{"compound": "Cd4Hg3SeTe6", "space_group": "P1", "system": "neutral tellurium-site vacancy (site 3 of 6), 28-atom host supercell", "method": "HSE06 hybrid DFT", "average outward displacement of the defect's nearest neighbors [Å]": -0.217, "maximum atomic displacement in the host lattice [Å]": 2.342}
{"compound": "Mg5PdAg4", "system": "thin (101)-oriented layer, approximately 13 Å thick, {510} in cubic notation", "method": "HSE06 hybrid DFT", "calculated bandgap energy [eV]": 0.00}
{"compound": "Ti2MnFe", "space_group": "Fm-3m", "system": "(110) surface, 6.2 Å film", "method": "r2SCAN meta-GGA", "remark": "doubtful", "D(E) averaged from about 0.2 eV below to about 0.2 eV above EF [states/eV per atom]": 0.857, "spin polarisation in the vicinity of the Fermi level [%]": -28.59, "maximum local spin moment [μ_B]": 3.333}
{"compound": "La4AgZn2Al", "space_group": "R-3m", "system": "(10-10) surface, 6.1 Å film", "method": "HSE06 hybrid DFT", "calculated bandgap energy [eV]": 0.00}
{"compound": "CoMnS3", "space_group": "P2_1/m", "system": "(010)-oriented surface, film thickness 11.4 Å", "method": "DFT (PBEsol)", "remark": "doubtful", "total magnetic moment per atom [μ_B/atom]": 0.28}
{"compound": "alpha-Sn", "space_group": "Fd-3m", "system": "Li substituting for Sn, 1 in 32", "method": "DFT (PBEsol)", "D(E) averaged from about 0.4 eV below to about 0.4 eV above EF [states/eV per atom]": 0.291}
{"compound": "MgAgSn", "space_group": "I4/mmm", "system": "(110)-oriented surface, film thickness 9.0 Å", "method": "r2SCAN meta-GGA", "avg. NN distance rNN [Å]": 2.836, "extent of the slab's atomic coordinates along the surface normal [Å]": 7.158, "shortest interatomic contact [Å]": 2.757}
{"compound": "Nb8C3N5", "space_group": "Amm2", "system": "chlorine substituting for carbon (site 2 of 3), 1 out of 6", "method": "DFT (PBEsol)", "substitution energy E_sub [eV]": 0.61}